DFT results

## ordered In0.5AlGa0.5O3 (#8)
DFT (PBEsol) results
bulk elastic modulus: 161 GPa

## WV6Ge (#200)
HSE06 hybrid DFT results
bulk elastic modulus: 218 GPa

## AuBiF6 (#225)
MACE-MPA-0 (machine-learned potential) results
remark: doubtful: the cell is unstable against strain in DFT
bulk elastic modulus: 64 GPa

## Cu3CrTe2Se2 (#35)
MACE-MPA-0 (machine-learned potential) results
bulk elastic modulus: 24 GPa

## Ag5Cu3 (P4/mmm)
EAM (force field) results
bulk elastic modulus: 118 GPa

## InVTiC (#187)
PET-OMAD-S (machine-learned potential) results
bulk elastic modulus: 136 GPa

## Sc2SbAsSe6 (#6)
DFT (PBEsol) results
bulk elastic modulus: 35 GPa

## Ag2SrSiSTe3 (#8)
MACE-MPA-0 (machine-learned potential) results
bulk elastic modulus: 32 GPa

## Ga5In2As7 (#119)
PET-OMAD-S (machine-learned potential) results
bulk elastic modulus: 60 GPa

## BaMgAu (P4/nmm)
DFT (PBEsol) results
bulk elastic modulus: 25 GPa

## CdFrICl2 (#123)
DFT (PBEsol) results
bulk elastic modulus: 31 GPa

## ZnNiPtHf (#216)
HSE12+SOC results
bulk elastic modulus: 176 GPa

## Al3PdY3Si2 (#189)
HSE06 hybrid DFT results
bulk elastic modulus: 100 GPa

## Cd2SnS2Se (P3m1)
r2SCAN meta-GGA results
bulk elastic modulus: 70 GPa

## MgHg3S4 (I-42m)
PET-OMat-S+D3(BJ) (machine-learned potential) results
bulk elastic modulus: 57 GPa

## Hg4Zn3Se2Te5 (R3m)
DFT (PBEsol) results
bulk elastic modulus: 47 GPa

## BaMgAg2Al2 (P-3m1)
DFT (PBEsol) results
bulk elastic modulus: 53 GPa

## GaIn5P6 (#21)
PET-MAD-S 1.6 (machine-learned potential) results
bulk elastic modulus: 67 GPa

## Li2HgSiS3Se (Cm)
SevenNet-0 (machine-learned potential) results
bulk elastic modulus: 31 GPa

## CdFe2Y3 (#123)
HSE06 hybrid DFT results
remark: doubtful
bulk elastic modulus: 58 GPa

## Rb2H2S (#15)
DFT (PBEsol) results
bulk elastic modulus: 18 GPa

## MoV3Si2 (#65)
DFT (PBEsol) results
bulk elastic modulus: 210 GPa

## Al2GaP3 (#71)
r2SCAN meta-GGA results
bulk elastic modulus: 105 GPa

## BiPt4Dy4Sb3 (#215)
PET-OMat-S (machine-learned potential) results
bulk elastic modulus: 99 GPa

## CsRbCa2AsSb (P4mm)
PET-OMAD-S (machine-learned potential) results
bulk elastic modulus: 19 GPa

## Al3P2As (#156)
DFT-LDA results
bulk elastic modulus: 85 GPa

## Sc2GeC (#160)
HSE06 hybrid DFT results
bulk elastic modulus: 107 GPa

## Ru2BaGeAs (#107)
HSE06 hybrid DFT results
bulk elastic modulus: 74 GPa

## LiCa2BiO (P4/mmm)
DFT (PBEsol) results
bulk elastic modulus: 57 GPa

## Cu2BeGeSe4 (#121)
PET-OMat-S (machine-learned potential) results
bulk elastic modulus: 64 GPa

## HfNb2AlC4 (Pmmm)
PET-OMAD-S (machine-learned potential) results
bulk elastic modulus: 258 GPa

## FeSc2Mg3 (#123)
DFT (PBEsol) results
bulk elastic modulus: 56 GPa